Simulation summary

Calculations on ScAlIn2N4 (P2/c) (2 + 2 superlattice) with PBE yield a Sc–neighbour distance averaged over the 6 closest atoms of 2.248 angstrom and an Al–neighbour distance averaged over the 6 closest atoms of 2.136 angstrom.